DFT results

According to HSE06//r2SCAN+rVV10, the removal of one surface atom as TiCl4(g) on initially clean anatase TiO₂(001) after adsorption of 7.0 HCl/nm² (1.28 nm² cell) (remark: not checked against measurements; a rebuilt layer, which a real surface needn't reach; an upper bound; the starting surface has a lower form) has a lowest removal energy found among the sites, with any ligands supplied by the surface of 2.00 eV.

At the r2SCAN+rVV10 level, a loss peak (mostly the O-H stretch of OH bonded to Si) in the infrared difference spectrum (after less before, reacting groups only, field normal to the surface, 20 cm-1 line width) of the step Si-O-H* + HfCl4 → Si-O-HfCl3* + HCl (earlier: SiCl4 binds at O-H and loses Cl as HCl, then H2O replaces the grafted group's Cl with OH, releasing HCl (three times)) on (101) surface of α-cristobalite SiO₂ with 4.9 Q³ silanols/nm² (1.6 nm² cell) (remark: not checked against measurements; the product may have lower forms) shows an IIR lost per cell (one line of equal height) of 43 km/mol.

At the harmonic transition-state theory on r2SCAN+rVV10//rev-vdW-DF2 level, the reaction MoCp2Cl2* → Mo(cyclo[CCHCHCHCH])CpCl2* + H* on Mo(110) precovered with 14.3 Al per nm² (1.75 nm² cell) (remark: the same calculation in rev-vdW-DF2 missed its lab check on clean surfaces' barriers; may be too fast, as any rise to the separated fragments isn't counted) shows a log10(kf/s⁻¹) at 200 °C of 8.8, a log10(kf/s⁻¹) at 300 °C of 9.3, a log10(kf/s⁻¹) at 400 °C of 9.7 and a log₁₀ of the surface reaction probability per collision from the gas phase at 300 °C of 0.0.

According to r2SCAN+rVV10, a C atom (in C5HF6O2; bonded to 3 F and C; C-F 1.34 to 1.35 Å, C-C 1.56 Å) of reacted hexafluoroacetylacetone (enol) (split into C5HF6O2 (on Ga and N) and H (on N)) on clean (101̄0)-oriented GaN surface (coverage 1.01 per nm²) (remark: other products may be lower) has a perpendicular height above the outermost heavy atom of the adsorbate-free substrate of 2.4 Å.

According to DFT-HSE06, Ga vacancy near the pseudomorphic In₀.₅Ga₀.₅As/InP(001) interface (5.2 Å into the In0.5Ga0.5As from interface 1, at a site bonded to 4 As) (remark: one site in one model; a metastable level; the defect moves or rebonds away from this site; this method missed its lab check) has a +3/+2 trap level above the In₀.₅Ga₀.₅As valence band edge of 0.16 eV, a distance below the In₀.₅Ga₀.₅As CBM of the Fermi level at which charge states +3 and +2 have equal formation energy of 0.35 eV, a +3/+2 trap level above the InP valence band edge of 0.63 eV and a distance below the InP CBM of the Fermi level at which charge states +3 and +2 have equal formation energy of 0.69 eV.

At the transition-state theory with Eckart tunneling on ωB97M-V//ωB97X-D3(BJ) level, the gas-phase oxidative addition Rh(EtCp)(CO) + CH3OH → RhH(CH3O)(EtCp)(CO) (remark: this method missed its lab check on rates; may be far slower at low pressure) shows a log10 per-collision reaction probability (HPL, 100 °C) of -7.3, a log10 per-collision reaction probability (HPL, 200 °C) of -7.1, a log10 per-collision reaction probability (HPL, 300 °C) of -6.9 and a log10 per-collision reaction probability (HPL, 400 °C) of -6.8.

At the DFT-r2SCAN level, a germanium interstitial defect in iridium monosilicide (space group Pnma) (remark: not checked against measurements; a lower, disordered structure isn't counted; it pushes an atom of Si off its site) shows a Ge defect formation energy (reference: elemental bulk Ge) of 2.43 eV.

According to HSE06-D3(BJ)//r2SCAN+rVV10, the reaction As(CH3)3(g) → As(CH3)2* + CH3* (dissociative adsorption; As(CH3)2 goes to the As atom and CH3 to the Al atom) at two bonded surface atoms (bare Al and bare As) on clean (110) surface of AlAs (1.36 nm² cell) (remark: not checked against measurements) has an energy of adsorption of the unreacted species (exothermic taken as negative) of -1.60 eV and a ΔE from reactants at infinite separation to product of -1.41 eV.

According to HSE06 on r2SCAN geometries, an O atom (bonded to 1 In and 2 Ga; 2.47 Å from the defect) at interstitial H (charge -1; as a hydroxyl; nearest metals Ga at 2.4 Å, In at 2.5 Å, In at 2.6 Å, Ga at 3.1 Å and In at 3.2 Å) in indium gallium oxide (amorphous, 1 In per 1 Ga) (remark: such values missed their lab check; a learned potential made the glass; metals trap two of the electrons, and in HSE06 such forms are almost never as stable as charge +1; includes a lasting rearrangement of the glass) has an oxygen-17 quadrupolar coupling C_Q of 4.64 MHz.

At the DFT-r2SCAN level, an H atom (neighbours Ga at 1.70 Å (which has 4 O), In at 1.83 Å (4 O); nearest O at 2.25 and 2.50 Å) at an O vacancy with one H 2.4 Å away (charge 0; as H on metal; the missing O was bonded to 2 In and 1 Ga; the metals nearest to the vacant site are Ga at 1.7 Å, In at 2.0 Å, In at 2.6 Å, In at 3.1 Å and Ga at 3.5 Å) in indium gallium oxide (amorphous, 1 In per 2 Ga) (remark: not checked against measurements; a learned potential made the glass; this form is never the stable one in HSE06) shows a ¹H isotropic hyperfine coupling constant of 24.7 MHz, a ¹H A-tensor principal value (smallest by absolute value) of 23.0 MHz, an A_mid(¹H) (hyperfine principal value of intermediate magnitude) of 23.3 MHz and a largest-magnitude principal value of the ¹H hyperfine tensor of 27.8 MHz.

At the PW6B95-D3(BJ)//ωB97X-D3(BJ) level, the gas-phase oxidative addition TaHCp2 + CH4 → TaH2(CH3)Cp2 (remark: the same calculation in ωB97M-V missed its lab check on transition metals' reaction enthalpies; strong spin-orbit coupling is left out) shows a ΔrH(298 K) of -40.1 kJ/mol.

At the DFT (LDA) level, an NbOI2-type monolayer of ZrOF2 (relaxed from a polar start) (remark: the same calculation in r2SCAN+rVV10 missed its lab check; it has no polar well) shows a metal off-centring along the M–O chain axis of 0.000 Å.

According to DFT-HSE06, an H-occupied O vacancy in amorphous In-W oxide with In:W = 5:1 (mean over 4 sites with 4 In around the site) (remark: a learned potential made the glass; not checked against measurements; leaves out levels buried in the valence band; some of its traps are shallow in r2SCAN, and may ionise in a larger cell) has an occupied Kohn-Sham defect level with respect to the conduction band edge, charge -1 of -1.41 eV.

According to RPBE ΔSCF on r2SCAN+rVV10 geometries, a surface Co atom (bonded to H and 9 Co; level with the adsorbate-free surface's top heavy atom; one of 6 alike) beside the adsorbed product of the step SiH2* → SiH* + H* (earlier: SiH4 dissociates at its bond to H, then the fragment gives H to the face) on bare Co(0001) (coverage 1.19 per nm²) (remark: its lab check passed, but had no case like this; the product may have lower forms; about the mean of a spin-split line) has a Co 2p3/2 core-level shift with respect to the substrate line of -0.14 eV.

At the ωB97M(2) with measured sublimation enthalpies and rev-vdW-DF2's formation energy of the solid level, the deposition reaction Ti(C₆H₆)₂ + 2 SiHCl₃ + 20 H₂ → TiSi₂ + 12 CH₄ + 6 HCl (solid TiSi₂, all other species gaseous) (remark: the same calculation in ωB97M-V missed its lab check) shows a ΔrH(298 K) of -8.89 eV.

According to r2SCAN+rVV10, wurtzite AlN with B on 4.17% of the cation sites and Lu on 4.17% of the cation sites (stress-free, one quasi-random Al44B2Lu2N48 cell, lowest unconstrained path found for polarization reversal in 48 formula units) (remark: not checked against measurements) has a transition-state energy for polarization switching, relative to the initial polar state of 80.5 meV per formula unit.

At the rev-vdW-DF2 level, the band of the up-and-down vibration of H bonded to three Ru (one mode per cell) at the reacting site after the step Pt(MeCp)Me3 → C9H15Pt* + H* (Pt(MeCp)Me3 dissociates at a C-H bond of the ring's methyl) on clean Ru(0001) (1.0 nm² cell) (remark: such values missed their lab check in r2SCAN+rVV10; the product may have lower forms) shows a harmonic frequency of 1087 1/cm.

At the r2SCAN+rVV10 level, one Ar atom in Y₂Si₂O₇ in non-crystalline form (at one cell's bottleneck, in a ring of 2 Y, 3 Si and 5 O atoms, centred 1.6 Å from the nearest atom of the undisturbed glass, closest contact Ar to O 2.55 Å) (remark: a learned potential made the glass; bonds of the glass change; a lower path may be missing) shows a length of the diffusive jump over the energy barrier of 3.9 Å, a maximum displacement of any glass atom between the initial and final states of the hop of 1.8 Å, an Em of that single hop from its higher-energy site (coarser settings) of 0.94 eV and a single-hop migration barrier from the deeper site (coarser settings) of 1.58 eV.

According to r2SCAN ΔSCF on HSE06 geometries, a Ga atom (bonded to 4 N at 1.94 to 1.96 Å; 1.9 Å from the defect's centre; 1.6 Å into the Al0.25Ga0.75N from the interface at the N face (000-1) of Al0.25Ga0.75N) at an N dangling bond (backed by three Ga) (charge 0; spin moment 1 μB; 1.2 Å into the Al0.25Ga0.75N from the interface at the N face (000-1) of Al0.25Ga0.75N) in a stack of Al₀.₂₅Ga₀.₇₅N(0001)–Al₂O₃ interface structure (remark: atoms' shifts narrowly missed their lab check; one small model of the interface; the glass has partly ordered; the mean of any spin-split line) has a Ga 2p CLS vs. the mean BE in the defect-free Al₀.₂₅Ga₀.₇₅N interior of 0.16 eV.

According to r2SCAN on r2SCAN+rVV10 geometries, a surface Si atom (bonded to 3 Si, and to Ta of the adsorbate; 0.2 Å below the adsorbate-free surface's top heavy atom) beside intact adsorbed Ta(NtBu)(NEt2)3 on bare Si(100) in the p(2×2) buckled-dimer reconstruction (coverage 0.42 per nm²) (remark: at best metastable, as a reacted form is lower) has an atoms-in-molecules (AIM) charge on Si in the ground state of -0.07 e and a q_Bader(Si) with the core hole (hole charge included) of -1.34 e.

At the rev-vdW-DF2 on r2SCAN+rVV10 geometries level, the reaction Si-Si + H2S → Si-SH + H-Si of one molecule with one Si-Si bond in amorphous hydrogenated silicon with 10 at.% hydrogen content (simulated as H₁₂Si₁₀₈) (at one 2.29 Å bond picked as typical, with the attacked Si bonded to 1 H and 3 Si, and the leaving Si to 4 Si at angles of 103°, 113° and 123° to the bond) (remark: the same calculation in r2SCAN+rVV10 missed its lab check on reaction energies; a learned potential made the glass; other bonds change too; some cells of the glass have a lower form; the attacked bond doesn't fully break) shows a ΔrE relative to the infinitely separated molecule and glass, negative if exoergic of 1.14 eV.

At the PBE0-D3(BJ)//ωB97X-D3(BJ) level, the isolated-molecule dissociation GaCl₂(hmds) → GaCl₂ + hmds (hmds: bis(trimethylsilyl)amido) (remark: not checked against measurements) shows a dissociation energy at 0 K of 3.82 eV.

At the rev-vdW-DF2//r2SCAN+rVV10 level, the reaction Pb(py)* + 2 F* → Pb vacancy + PbF2(py)(g) (py = pyridine) at a top Pb atom (originally bonded to 7 F) on (111)-oriented β-PbF₂ surface (1.35 nm² cell) (remark: not checked against measurements; the vacancy's form may be peculiar to r2SCAN+rVV10) shows an energy required for desorption of the etch product of 2.96 eV.

At the LAK on r2SCAN geometries level, an In atom (with a share of the trapped electrons; neighbours O at 2.22, 2.23 and 2.26 Å; H at 1.82 Å; nearest metal In at 2.84 Å; 1.82 Å from the defect) at an O vacancy with one H 2.5 Å away (charge -1; as H on metal; the missing O was bonded to 4 In; the metals nearest to the vacant site are In at 1.9 Å, In at 2.0 Å, In at 2.5 Å, In at 2.7 Å and Ga at 3.6 Å) in amorphous InGaZnO4 of low density (5.53 g/cm³) (remark: such values missed their lab check, which had only other elements; a learned potential made the glass; metals trap two of the electrons, and in HSE06 such forms are almost never as stable as charge +1; includes a lasting rearrangement of the glass) shows a ¹¹⁵In quadrupole coupling C_Q (eQV_zz/h) of -337 MHz and an asymmetry parameter of the nuclear quadrupole interaction of 0.31.